Al₂PAs, (110) thin film, approx. thickness 8 Å, N instead of the outermost As by optB88-vdW -> ionization potential 5.27 eV
GaAlN₂ (Pca2₁), (100) slab, 13.6-Å-thick slab by r2SCAN -> ionization potential 5.84 eV
Sr₂Au₂PAs (P6̄m2), (112̄0) slab, 11.0-Å-thick slab by TASK -> ionization potential 3.42 eV
CsSrSbBr6 (P312), (11-20) surface, 11.4 Å film by LDA (remark: doubtful: the cells may differ in a second way, such as a distortion that only some of them made, so their differences needn't come from the stated change) -> ionization potential 6.42 eV
CaHgO2 (R-3m), (11-20) surface, 3.6 Å film by r2SCAN -> ionization potential 5.79 eV
In₂SnSe (I4̄2d), (110) slab, 4.5-Å-thick slab by LDA -> ionization potential 5.01 eV
W₂Mo₃S₉Se (Cm), two-dimensional (2D) nanosheet, 1 ML by rVV10 (remark: doubtful) -> ionization potential 5.83 eV
CdSiSb₂ (I4̄2d), (110) slab, 6.7-Å-thick slab by HISS -> ionization potential 5.32 eV
Cs₂CuAuCl₂Br₄ (I4/mmm), (100) slab, 7.5-Å-thick slab by PBEsol -> ionization potential 6.12 eV
NbAsO₅ (P4/n), (100) slab, 9.9-Å-thick slab by r²SCAN+D3(BJ)-ATM+SOC -> ionization potential 7.92 eV
Na₂PtI₆ (R3̄), two-dimensional (2D) nanosheet, 2L by rev-vdW-DF2 -> ionization potential 6.42 eV
Ga₂V₂O₇ (C2/m), (010) slab, 12.8-Å-thick slab by r2SCAN -> ionization potential 5.11 eV
Rb2CuCl2Br2 (Cmce), (110) surface, 9.8 Å film by LAK -> ionization potential 6.11 eV
RbSb (P212121), (001) surface, 6.4 Å film by r2SCAN -> ionization potential 2.29 eV
Ga2AlN2P (Imm2), (100) surface, 6.8 Å film by PBEsol+D3(BJ) -> ionization potential 5.46 eV
LiBaGaP₂ (C2/m), (100) slab, 16.2-Å-thick slab by r2SCAN -> ionization potential 3.29 eV